Computed values

Mn4ZnGaC2 (space group P-6m2) by PET-OMat-S (machine-learned potential) → lowest optical phonon at the zone centre (negative if imaginary) 81.64 cm⁻¹
ordered Zr$_{0.5}$Ti$_{0.5}$I$_2$ (space group #8) by MACE-MPA-0+D3(BJ) (machine-learned potential) → lowest optical phonon at the zone centre (negative if imaginary) 58.51 cm⁻¹
Sc2RhGa3 (space group P63/mmc) by DFT-PBEsol → lowest optical phonon at the zone centre (negative if imaginary) 77.18 cm⁻¹
Mg$_8$Au$_3$Bi$_2$ (space group #65) by SevenNet-l3i5 (machine-learned potential) → lowest optical phonon at the zone centre (negative if imaginary) 28.38 cm⁻¹
Mg$_3$TiNi$_4$ (space group #123) by PET-OMat-S (machine-learned potential) → lowest optical phonon at the zone centre (negative if imaginary) 84.48 cm⁻¹
ordered Hf$_{0.5}$Zr$_{0.5}$Ge (space group #26) by PET-OMAD-S (machine-learned potential) → lowest optical phonon at the zone centre (negative if imaginary) 92.16 cm⁻¹
KOsOBr$_4$ (space group #12) by rVV10 → lowest optical phonon at the zone centre (negative if imaginary) 71.10 cm⁻¹
Ru$_2$CoNiAl$_4$ (space group #139) by SevenNet-l3i5 (machine-learned potential) → lowest optical phonon at the zone centre (negative if imaginary) 120.3 cm⁻¹
Pt$_2$NiCuAl$_6$ (space group #156) by EAM (force field) → lowest optical phonon at the zone centre (negative if imaginary) 37.15 cm⁻¹
TaCo$_2$Ni (space group #119) by EAM (force field) → lowest optical phonon at the zone centre (negative if imaginary) 157.0 cm⁻¹
Ir$_2$MnTe$_6$ (space group #12) by PET-OMat-S (machine-learned potential) → lowest optical phonon at the zone centre (negative if imaginary) 63.81 cm⁻¹
Ti$_4$SiBi$_2$ (space group #140) by MACE-MPA-0 (machine-learned potential) → lowest optical phonon at the zone centre (negative if imaginary) 69.63 cm⁻¹
TiVAl$_2$ (space group #139) by DFT-PBEsol → lowest optical phonon at the zone centre (negative if imaginary) 173.6 cm⁻¹
Hf$_5$CoZn$_4$ (space group #123) by DFT-PBEsol → lowest optical phonon at the zone centre (negative if imaginary) 33.02 cm⁻¹
BaSrBiAt (space group #160) by PET-MAD-S 1.6 (machine-learned potential) → lowest optical phonon at the zone centre (negative if imaginary) 36.26 cm⁻¹
HfTi$_2$C$_2$N (space group #156) by DFT-PBEsol → lowest optical phonon at the zone centre (negative if imaginary) 143.7 cm⁻¹
TaAuAl (space group #129) by DFT-PBEsol → lowest optical phonon at the zone centre (negative if imaginary) 66.05 cm⁻¹
Co$_3$Ag$_2$Cu$_2$ (space group #160) by MACE-MPA-0 (machine-learned potential) → lowest optical phonon at the zone centre (negative if imaginary) 41.96 cm⁻¹
Sc2SnO2 (space group I4/mmm) by MACE-MPA-0 (machine-learned potential) → lowest optical phonon at the zone centre (negative if imaginary) 57.94 cm⁻¹
YCoRuGe$_2$ (space group #119) by DFT-PBEsol → lowest optical phonon at the zone centre (negative if imaginary) 131.9 cm⁻¹
Y$_4$Ag$_2$InGa (space group #166) by DFT-PBEsol → lowest optical phonon at the zone centre (negative if imaginary) 47.70 cm⁻¹
HfPtGe (space group P-62m) by DFT-PBEsol → lowest optical phonon at the zone centre (negative if imaginary) 22.22 cm⁻¹
MgHf2O5 (space group Cmcm) by MACE-MPA-0 (machine-learned potential) → lowest optical phonon at the zone centre (negative if imaginary) 61.39 cm⁻¹
La2PbI2 (space group P-3m1) by optB86b-vdW → lowest optical phonon at the zone centre (negative if imaginary) 53.52 cm⁻¹
Fe6PdNi5 (space group Cmmm) by MACE-MPA-0 (machine-learned potential) → lowest optical phonon at the zone centre (negative if imaginary) 118.2 cm⁻¹
AgCo2NiF8 (space group Cmmm) by DFT-PBEsol (remark: not the ground state) → lowest optical phonon at the zone centre (negative if imaginary) 44.00 cm⁻¹
Fe2CoNi4 (space group R3m) by PET-OMat-S (machine-learned potential) → lowest optical phonon at the zone centre (negative if imaginary) 53.49 cm⁻¹
Mg$_4$IrRhGe$_2$ (space group #187) by PET-OMat-S (machine-learned potential) → lowest optical phonon at the zone centre (negative if imaginary) 79.01 cm⁻¹
In$_2$AlAs$_2$Sb (space group #8) by DFT-PBEsol → lowest optical phonon at the zone centre (negative if imaginary) 44.59 cm⁻¹
Ga$_3$AlP$_3$Sb (space group #160) by DFT-PBEsol → lowest optical phonon at the zone centre (negative if imaginary) 45.26 cm⁻¹
FeCuO$_3$ (space group #148) by PET-OMat-S+D3(BJ) (machine-learned potential) (remark: not the ground state) → lowest optical phonon at the zone centre (negative if imaginary) 173.7 cm⁻¹
Sr$_2$CaIr (space group #62) by DFT-PBEsol → lowest optical phonon at the zone centre (negative if imaginary) 43.70 cm⁻¹